Computed values

Formula & Space group & Functional & Polycrystalline transverse sound velocity [km s⁻¹] & θ_D^el [K] \\
\hline
barium strontium zirconium oxide Ba₃Sr₃ZrO₈ & C2/m & rigid-ion Morse (force field) & 2.594 & 319.6 \\